Compound  Space group  Theory  Maximum local magnetic moment [μB]  μ_0M [T]  Energy advantage of parallel spin alignment over the best alternative arrangement [meV per magnetic atom]
barium cerium tungsten oxide (Ba2CeWO6)  #225  r²SCAN  0.79  0.15  10